Simulation summary

compound, space group, case, theory, result
La₂O₁₂W₃, "C2/c, no. 15", "neutral point defect v_O, 8f site at (0.12, 0.21, 0.43), O-rich conditions", DFT (r2SCAN), ΔEf 4.71 eV
diamond cubic Si, "Fd-3m, no. 227", Sn_Si-Pt_Si pair, hybrid DFT (HSE06), net magnetic moment of the defect with charge +2 0 μB; net magnetic moment of the defect with charge +1 1 μB; net magnetic moment of the defect with charge -1 1 μB